DFT results

Within r2SCAN+U, TlHgPuCl6 (P-31c) is found to have an other spins edge below the valence band top of 0.88 eV and an other spins edge above the conduction band bottom of 0.11 eV.

Pa2Pt4BeSi3 (P-4m2) was studied in r²SCAN, where its field gradient Vzz (Be) equals -0.25 ×10²¹ V/m², its field gradient's asymmetry (Be) equals 0.00, its quadrupole coupling size (Be) equals 0.316 MHz and its highest NQR line (Be) equals 0.158 MHz.

LaTiTaO6 (C2) was studied in r2SCAN shifted to the HSE06 gap, where its refractive index at 589 nm (nearly perpendicular to the bc plane) equals 2.06, its refractive index at 589 nm (along b) equals 2.15 and its refractive index at 589 nm (at 9° from c) equals 2.17.

Within r²SCAN, RhCu2Ge (Fmmm, no. 69) is found to have a calculated band gap of 0.00 eV.

Within r²SCAN, Pt2RuSc3Ge3 (Amm2, no. 38) is found to have a shear modulus of 75.7 GPa, a Young's modulus of 196 GPa, a Poisson ratio of 0.29, a density of 9.30 g/cm³, a hydrostatic bulk modulus of 157 GPa and a universal anisotropy index of 0.09.

CrMnS4 (P2/m, no. 10) was studied in r2SCAN+rVV10, where its mean Bader basin volume (Mn) equals 8.9 Å³, its mean Bader basin volume (Cr) equals 9.0 Å³ and its mean Bader basin volume (S) equals 22.8 Å³.

VS (P63/mmc) was studied in r²SCAN, where its electron density of states mass equals 5.6 m_e, its effective density of conduction states at 300 K equals 3.3e+20 per cm³, its distance to the next conduction band of its spin equals 0.00 eV, its hole mass equals 3.6 m_e, its hole density of states mass equals 8.6 m_e and its effective density of valence states at 300 K equals 6.3e+20 per cm³.

Within r²SCAN, TlCu2MnS4 (I-42m) is found to have a magnetisation of 0.28 T and a spin polarisation at Fermi level of 100 %.

Within r²SCAN, MgEu2H6 (P-3m1, no. 164) is found to have a field gradient Vzz (Eu) of -9.90 ×10²¹ V/m², a field gradient's asymmetry (Eu) of 0.00, a quadrupole coupling size (Eu) of 216 MHz, a highest NQR line (Eu) of 64.9 MHz, a field gradient Vzz (Mg) of 1.12 ×10²¹ V/m² and a field gradient's asymmetry (Mg) of 0.00.

Au2Y4O (P21/m, no. 11) was studied in r²SCAN, where its resistivity times mean free path along worst axis equals 37.5 ×10⁻¹⁶ Ω m².

Within r²SCAN, ordered Zr0.25Ti0.75Fe (P4/mmm, no. 123) is found to have a field gradient Vzz (Zr) of 0.14 ×10²¹ V/m², a field gradient's asymmetry (Zr) of 0.00, a quadrupole coupling size (Zr) of 0.604 MHz, a highest NQR line (Zr) of 0.181 MHz, a field gradient Vzz (Fe) of -0.41 ×10²¹ V/m² and a field gradient's asymmetry (Fe) of 0.51.

Within r2SCAN+rVV10, SrCsSbSe4 (P21/m, no. 11) is found to have a mean Bader charge (Cs) of 0.82 e, a mean Bader charge (Sr) of 1.54 e, a mean Bader charge (Sb) of 1.17 e and a mean Bader charge (Se) of -0.88 e.